HSE06 hybrid DFT gives caesium difluorophosphate (CsPO2F2) [Imma] an E_form of -2.62 eV/atom. r2SCAN+rVV10 gives Au2GaInSe4 [I222] an E_form of -0.45 eV/atom. r2SCAN meta-GGA predicts that AlCuMnNi [F-43m] has an E_form of -0.35 eV/atom. r2SCAN meta-GGA predicts that CuHgSbSe3 [Cmc21] has an E_form of -0.19 eV/atom. r2SCAN meta-GGA gives CoGeY [Pnma] an E_form of -0.63 eV/atom. r2SCAN+rVV10 predicts that As3MoRbRe2 [Pm] has an E_form of -0.28 eV/atom. HSE06 hybrid DFT gives BeO4Pb3 [P21] an E_form of -1.33 eV/atom. r2SCAN+U+rVV10 gives Cl4Fe2MgTe [C2] an E_form of -1.21 eV/atom. HSEsol gives Ag2HgBr4 [I-4] an E_form of -0.50 eV/atom. r2SCAN meta-GGA gives CePtSn [Cmc21] an E_form of -1.06 eV/atom. r2SCAN meta-GGA gives Ba3Fe2IrO9 [R3m] an E_form of -2.12 eV/atom. r2SCAN meta-GGA predicts that Ba2O9Si3Sr [P-1] has an E_form of -3.24 eV/atom. HSE06+D3 predicts that CsO6OsTe [P4122] has an E_form of -1.23 eV/atom. r2SCAN meta-GGA gives Sr2SnSe4 [I41/a] an E_form of -1.53 eV/atom. r2SCAN meta-GGA gives BeCs2CuF6 [P21/m] an E_form of -2.80 eV/atom. r2SCAN+rVV10 gives BaPt(CN)4 [C2/m] an E_form of -0.21 eV/atom. DFT (PBE) predicts that AsMnRu [P-62m] has an E_form of -0.17 eV/atom. rev-vdW-DF2 predicts that SrPbTe2 [R-3m] has an E_form of -1.07 eV/atom. r2SCAN meta-GGA predicts that InLiNiSn [F-43m] has an E_form of -0.19 eV/atom. r2SCAN meta-GGA predicts that AgTiZnZr [F-43m] has an E_form of -0.08 eV/atom. r2SCAN meta-GGA gives lithium niobite (LiNbO2) an E_form of -2.61 eV/atom. r2SCAN+D4 predicts that GaAsO3 [R3m] has an E_form of -1.63 eV/atom. DFT (PBEsol) gives RuTi2 [I4/mmm] an E_form of -0.51 eV/atom. r2SCANh gives ScWCl6 [Fm-3m] an E_form of -1.52 eV/atom.